Simulation summary

Crystal & Symmetry & System & Functional & Remark & Result \\
\hline
surface reaction CH$_3$CHCH$_2$N(CH$_3$)CH$_3$_ads → CH$_3$CHCHN(CH$_3$)CH$_3$_ads + H_ads on NiSi(111), Ni/Si termination & - & - & RPBE//rev-vdW-DF2 & not checked against measurements & energy change of the surface reaction, each species adsorbed on its own 0.07 eV \\
α-quartz SiO2(0001) with 9.7 geminal silanols per nm² & - & Hf atom (in Cl3Hf; bonded to 3 Cl, and to 2 O of the surface) of the adsorbed product of the step O-H* + HfCl4 → O-HfCl3* + HCl, coverage 0.70 per nm² & r2SCAN+rVV10 & the product may have lower forms & shortest Hf-Cl bond distance 2.33 angstrom; longest Hf-Cl bond distance 2.38 angstrom; shortest Hf–O bond length to the surface 1.92 angstrom; longest Hf–O bond length to the surface 2.28 angstrom; z − z(top heavy atom of the adsorbate-free surface) 1.3 angstrom \\
SiHCl$_3$ on θ = 0.25 ML O (hcp hollows, 2×2) on Ru(0001) & - & coverage 0.99 per nm², reacted: split into SiCl2 (on O and Ru), H (on Ru) and Cl (on Ru), 1 Si-H and 1 Si-Cl bonds opened & r2SCAN+rVV10 & - & total Bader charge of the atoms originally in the adsorbate 0.31 e; ΔΦ 0.28 eV \\
Mo(110) with one top-layer Mo atom replaced by Cu & - & - & rev-vdW-DF2 & this method missed its lab check on pure metals & Cu-for-Mo substitution energy vs. solid copper and molybdenum 0.13 eV; segregation energy relative to the equivalent site 4.4 Å below the surface (negative if this site is favored) -0.95 eV \\
3-layer stack of GaSe in AbbA BccB AbbA stacking & - & stacking listed bottom to top, anions in uppercase & HSE06 on r2SCAN+rVV10 geometries & not checked against measurements & change in average atomic-site electrostatic potential from layer 1 to layer 2 (numbered from the bottom up) -8.1 mV; change in average atomic-site electrostatic potential from layer 2 to layer 3 (numbered from the bottom up) 8.1 mV \\
CrB-type NbB & - & - & rev-vdW-DF2 & not checked against measurements & enthalpy of formation -0.80 eV per atom \\
S substituting for Al at the coincidence interface of Al3Sc(111) with N-terminated TiN(111) & - & one solute atom per 0.87 nm², matched at 1:4 surface cells, rotated by 0°, TiN strained by -3.4% and -3.4% & r2SCAN & this method missed its lab check; an idealized interface, with no sites tried inside the TiN; the conductor would break within itself first & change in ideal work of separation per segregant atom, Rice-Wang thermodynamic model, segregant on the Al$_3$Sc fracture surface (negative if embrittling) -1.43 eV; change in work of separation per unit area, solute on the Al$_3$Sc fracture surface -0.26 J/m² \\
SiF(OSiH$_3$)$_3$(aq) + H$_3$PO$_4$(aq) → SiF(OSiH$_3$)$_2$(OP(O)(OH)$_2$)(aq) + SiH$_3$(OH)(aq) & - & 1 M undissociated species in pure water, implicit solvent only & ωB97M-V/SMD//B3LYP-D4 & checked against only a few measurements & free energy of reaction ΔG$_r$ (T = 25 °C) 15.3 kJ/mol; E$_{el}$(products) − E$_{el}$(reactants) 4.8 kJ/mol \\
chlorine substituting for oxygen in amorphous indium gallium zinc oxide (In:Ga:Zn = 2:3:1) & - & E$_F$ at the CBM, chemical potentials referenced to ½Cl$_2$ and ½O$_2$ & DD-PBE0 & a learned potential made the glass; not checked against measurements & standard deviation of the site-dependent formation energy for the charge state q = +1 0.40 eV \\
ZrCp(NMe2)3 adsorbed on bare W(110) & - & 0.88 intact molecules per nm² & vdW-DF2 & - & shortest interfacial N-W bond, adsorbate N to substrate W 2.38 angstrom \\
CH$_2$C* → CHC* + H* on Si-terminated TiSi(210) (b < c < a) & - & - & harmonic transition-state theory on r2SCAN+rVV10//rev-vdW-DF2 & the same calculation in rev-vdW-DF2 missed its lab check on barriers & 200 °C forward rate constant, log10(k/s⁻¹) 3.1; 300 °C forward rate constant, log10(k/s⁻¹) 4.8; 400 °C forward rate constant, log10(k/s⁻¹) 6.1; log10 k$_b$ (s⁻¹ per site, unit coverages) at 300 °C 6.9 \\
ZnInGaO4 & R3m & Cd on Ga's site & DD-RSH-CAM & a lower state may be missing; the carriers may be the host's own; a charge may not be stable; a further charge may be stable; this method missed its lab check & maximum stable charge state, q$_{max}$ 1 e \\
bare RuAl(110) & - & surface Ru atom (bonded to H, 6 Al and 4 Ru, and to C of the adsorbate; 0.1 Å above the adsorbate-free surface's top heavy atom) beside intact adsorbed HCHO, coverage 1.00 per nm² & RPBE ΔSCF on r2SCAN+rVV10 geometries & its lab check passed, but had no case like this; its calibration, in a metal, may not carry over & binding energy E$_b$ of the ruthenium 3d5/2 level with respect to the Fermi energy after calibration to one experimental line 278.91 eV \\
α-GeTe & R3m & Nb on Ge's site & HSE06 & this method missed its lab check & maximum stable charge state, q$_{max}$ 1 e; lower limit of the stable charge states 0.00 e \\
gaseous CoH(CO)3 & - & name: tricarbonylhydridocobalt & ωB97M-V//ωB97X-D3(BJ) & not checked against measurements; unsure, as CCSD(T) disagrees; the double hybrid and the other functionals disagree & vertical ionization energy 7.49 eV; adiabatic ionisation energy 7.19 eV \\
polar orthorhombic (Pca21) ZrO2 with Ca on 3.12% of the cation sites and compensating vacancies on 1.56% of the O sites & - & (001) film at -2% biaxial strain, one quasi-random Zr31CaO63 cell, single domain, axis 1 the long one and 3 along the polarization as counted from fluorite & r2SCAN & not checked against measurements & piezoelectric coefficient e$_{31}$ -0.63 C/m2; piezoelectric coefficient e$_{32}$ -1.91 C/m2; piezoelectric coefficient e$_{15}$ -0.04 C/m2; piezoelectric coefficient e$_{24}$ 0.81 C/m2 \\
strontium nickel antimonide (SrNi$_2$Sb$_2$) & I4/mmm & r2SCAN-relaxed structure & LAK + Boltzmann transport with a constant mean free path & the same calculation in r2SCAN missed its lab check & ordinary low-field Hall coefficient R$_H$ for B ∥ a at 295 K (negative for electrons) 2.14 ×10⁻¹⁰ m³/C; ordinary Hall resistivity per unit field ρ$_H$/B at 295 K for weak B along c (negative for electron-like conduction) -0.237 ×10⁻¹⁰ m³/C; orientation-averaged normal Hall coefficient at 295 K (low field, negative for n-type conduction) 1.35 ×10⁻¹⁰ m³/C \\
H-terminated Si$_{0.5}$Ge$_{0.5}$(001)-(2×1) apart from the reaction site, pseudomorphically strained to Si (−2.0%) & - & reaction Cl* + H* → HCl(g) (recombinative desorption) at neighbouring atoms of two dimers in one row (Si-Cl and Si-H), periodic surface cell, 2.36 nm² & transition-state theory on r2SCAN+rVV10 & this method missed its lab check on barriers; a lower path may exist; one random arrangement of the alloy; the products lie above the transition state; the saddle may be that of another motion & log10 k (k in s⁻¹) at 400 °C -9.4; log10 k (k in s⁻¹) at 600 °C -4.1; log10 k (k in s⁻¹) at 800 °C -0.8; log10 k (k in s⁻¹) at 1000 °C 1.5 \\
Ta(NH$_3$)I(ads) → Ta(NH$_3$)(ads) + I(ads) on ε-TaN(10$\bar{1}$1) (N termination) & - & - & r2SCAN+rVV10//rev-vdW-DF2 & this method puts whole depositions too far uphill & energy change of the surface reaction, each species adsorbed on its own 0.01 eV \\
protonolysis reaction SiH$_2$Cl$_2$(g) + H$_2$O$_2$(g) → SiHCl$_2$OOH(g) + H$_2$(g) & - & - & transition-state theory with Eckart tunneling on PW6B95-D3(BJ)//ωB97X-D3(BJ) & the same calculation in ωB97M-V missed its lab check on rates & common logarithm of the high-pressure limiting rate coefficient in cm³ molecule⁻¹ s⁻¹ at 100 °C -32.0; common logarithm of the high-pressure limiting rate coefficient in cm³ molecule⁻¹ s⁻¹ at 200 °C -28.4; common logarithm of the high-pressure limiting rate coefficient in cm³ molecule⁻¹ s⁻¹ at 300 °C -25.9; common logarithm of the high-pressure limiting rate coefficient in cm³ molecule⁻¹ s⁻¹ at 400 °C -24.1 \\
cubic diamond (C) & - & hydrogen–nitrogen defect pair (H$_{i}$–N$_{C}$), charge-state-specific ground-state geometry & HSE06 & - & change in defect formation energy at -1.5% volumetric strain under hydrostatic deformation, charge state 0 203 meV; change in defect formation energy at +1.5% volumetric strain under hydrostatic deformation, charge state 0 -199 meV; strain-induced change in formation energy of the defect in charge state 0, most favourable orientation, (001) biaxial strain of -2% 461 meV; strain-induced change in formation energy of the defect in charge state 0, most favourable orientation, (001) biaxial strain of +2% -483 meV; formation enthalpy change of the defect in charge state 0 with uniaxial loading along [110] to -1% strain, preferred orientation -26 meV; formation enthalpy change of the defect in charge state 0 with uniaxial loading along [110] to +1% strain, preferred orientation -262 meV \\
Y-Cu-In compound Y$_2$Cu$_2$In & P4/mbm & r2SCAN-relaxed structure & PBEsol & - & v$_F$ (Fermi-surface average) 3.98 ×10⁵ m/s \\
(11$\bar{2}$7) symmetric tilt boundary about the [1$\bar{1}$00] axis in hexagonal close-packed Hf & - & - & PBEsol & not checked against measurements; may depend on the cell's size & separation work 3.37 J/m² \\
isolated neutral S–Lu diatomic system & - & ΔE = E$_{pair}$ − ΣE_atom, lowest electronic state identified & scalar-relativistic PBE0 & not checked against measurements & interaction energy at a separation of 2 Å -4.436 eV \\